Computed values

| Crystal | Symmetry | Functional | Computed band-gap energy [eV] |
|---|---|---|---|
| CaRuO4 | I41/a, no. 88 | MS-PBEl | 0.60 |